Calculated properties

We ran HSE on Zn_Cu in Cu4AuEr (space group F-43m) (x_Zn = 25%) (remark: doubtful: the cells may be in different spin or electronic states, so their differences needn't come from the stated change) and found that its density of states within about 0.4 eV of the Fermi level is 0.331 states/eV per atom, its spin polarisation near the Fermi level is -2.23 %, its net spin moment of the cell is 3.026 μB and its largest spin moment on one atom is 3.022 μB.
When neutral Ti_Hf in a sheet of TiHfSSe3 (36 atoms per supercell) is calculated with DFT-LDA (remark: doubtful), the work function is 5.80 eV.
When Ba4Pd4Li3AgZn4 (space group R3m) is calculated with HSE, the theoretical band gap is 0.00 eV.
When a (010)-oriented film of AlRu2Ce2 (~10 Å thick) is calculated with BEEF-vdW, the density of states within about 0.2 eV of the Fermi level is 3.071 states/eV per atom.
We ran HSE on the (10-11) surface of ilmenite-type MgGeO3 (space group R-3) (4.1 Å film) and found that its ionization potential is 6.40 eV.
We ran MS1 on Cd_Hf in δ-hafnium(III) nitride (x_Cd = 3.7%) and found that its density of states within about 0.4 eV of the Fermi level is 0.266 states/eV per atom.
We ran WC on the (100) surface of Ga2Co (space group I4/mmm) (5.9 Å slab) and found that its density of states within about 0.2 eV of the Fermi level is 0.641 states/eV per atom.
We ran TM on Ag_Pd (site 2 of 3) in Ga3CuPd4Y2 (space group C222) (1 of 12 replaced) (remark: doubtful: it includes the strain energy of another functional's geometry) and found that its substitution energy is 1.20 eV.